Compound, Space group, observed, Theory, Remark, Enthalpy of formation [eV per atom]
Ca2BiTaO6, "P4/mmm, no. 123", -, r2SCAN meta-GGA, -, -2.36
Ga3AlP2Sb2, Amm2, -, PET-MAD-S 1.6 (machine-learned potential), -, -0.33
InAl2PAs2, "Imm2, no. 44", -, r2SCAN meta-GGA, -, -0.55
K2BiNbO6, "Pmm2, no. 25", -, DFT (PBEsol), -, -1.86
fluorite-type SiO2, Fm-3m, "SiO2 (alpha quartz, P3121): formation enthalpy -910.94 kJ/mol", rSCAN, -, -1.74
ordered In0.75Ga0.25Se0.5S0.5, "P3m1, no. 156", -, PBE+D3(BJ), -, -0.54
Ti3NbO8, "P2/m, no. 10", -, r2SCAN meta-GGA, -, -3.19
ordered Mg0.5Cd0.25Zn0.25O, "P4/mmm, no. 123", -, DFT-LDA, doubtful: it includes the strain energy of another functional's geometry, -2.12